First-principles data

Calculations on the W2Nb3Si3C(11-20) surface (P6_3/mcm) with r2SCAN+rVV10 yield a surface energy per unit area of 2.60 J m⁻².
With r2SCAN+rVV10, we obtain for KGe3P3 (Pnma) a modulus of elasticity in shear of 17 GPa and a Young's modulus of 39 GPa.
With r2SCAN+rVV10, we obtain for PbZnB2O6 (R-3) a formation energy per atom of -1.98 eV atom⁻¹.
With r2SCAN+rVV10, we obtain for the (10-10) surface of Ge3Si5 (P-3m1) a vacuum work function of 4.77 eV.